[r²SCAN] CoSi (P213), free-standing 0.66 nm thick (100) film, 12 atomic layers, both faces Co/Si-terminated and cut 0.87 Å above the next Co/Si layer, with 5.2 N atoms/nm² adsorbed in an ordered layer on the top face (remark: magnetic here, unlike the bulk, perhaps spuriously; functionals differ widely on its moments): largest atomic magnetic moment = 0.85 μB, lowest atomic magnetic moment (negative if opposed to the largest) = -0.04 μB, net sum of the atomic magnetic moments (per 13-atom cell) = 3.61 μB
[RPBE on rescaled PBEsol geometries] Si2 W1, (3 3 2̄) face, C11b structure, unreconstructed, vicinal to (110), lowest-energy edge termination in PBEsol at midway chemical potentials, whose least coordinated atom is Si with 5 neighbours, with 1 more Si atom per period than the crystal and its terraces would have (remark: not checked against measurements): surface energy (chemical potentials midway between the pure elements' limits) = 2.1 J/m²
[ωB97M-V//ωB97X-D3(BJ)] gaseous GaBr2, name: gallium dibromide (remark: not checked against measurements): vertical ionization energy = 8.90 eV, adiabatic ionization energy = 7.83 eV, vertical electron affinity = 2.49 eV, adiabatic electron affinity = 3.16 eV, anion vertical detachment energy = 3.68 eV
[B2GP-PLYP-D3(BJ)//ωB97X-D3(BJ)] electron-impact dissociative attachment of H₃PO₃ gas forming HOPHO₂ and H⁻, parent molecule: phosphonic acid (remark: not checked against measurements): thermochemical threshold energy at 0 K = 4.33 eV
[HSE06 (partly with r2SCAN force constants) + T-matrix and Boltzmann transport] cubic AlAs, B-for-Al substitution (B_Al), electrically neutral, 1x10^20 defects/cc (remark: the same calculation in r2SCAN missed its lab check): mean phonon-defect scattering rate from the force-constant change alone (0.5 THz) = 0.0074 ns⁻¹, mean phonon-defect scattering rate from the force-constant change alone (1 THz) = 0.13 ns⁻¹, mean phonon-defect scattering rate from the force-constant change alone (1.5 THz) = 0.87 ns⁻¹, mean phonon-defect scattering rate from the force-constant change alone (2 THz) = 4.4 ns⁻¹, mean phonon-defect scattering rate from the force-constant change alone (3 THz) = 43 ns⁻¹, mean phonon-defect scattering rate from the force-constant change alone (4 THz) = 73 ns⁻¹
[rev-vdW-DF2//r2SCAN+rVV10] fluorinated wurtzite ZnO(10-10), with 11.9 F per nm², reaction Zn* + PMe3(g) → Zn(PMe3)* at a top Zn atom (originally bonded to 4 F and 1 O), 1.34 nm² cell (remark: not checked against measurements; a state may be metastable; the surface is metastable, as it has a lower form): reaction energy of the ligand's uptake = -1.10 eV
[transition-state theory on rev-vdW-DF2//r2SCAN+rVV10] bare molybdenum(110), reaction SiMe2(nBu)(NMe2) → C8H20NSi* + H* (by C-H scission; SiMe2(nBu)(NMe2) = butyl(dimethylamino)dimethylsilane), supercell area 1.12 nm², p_gas = 10 Pa (remark: this method missed its lab check on sticking probabilities; assumes that the H is carried off; crowded by its periodic images): log10 of the net rate per site in s⁻¹, ignoring competing reactions (150 °C) = 4.3, log10 of the net rate per site in s⁻¹, ignoring competing reactions (250 °C) = 4.3, log10 of the net rate per site in s⁻¹, ignoring competing reactions (350 °C) = 4.2, log10 of the net rate per site in s⁻¹, ignoring competing reactions (450 °C) = 3.9
[r²SCAN] bare Cu(111) slab, one impact of a neutral 25 eV Ar atom, incident along the normal, on a line that passes 1.39 Å from Cu at the top and 1.43 Å from Cu at the top, slab at 0 K, at the moment of the greatest force on the projectile (remark: not checked against measurements; one trajectory, not a mean): potential energy (relative to the slab at rest and the projectile far away) = 13.23 eV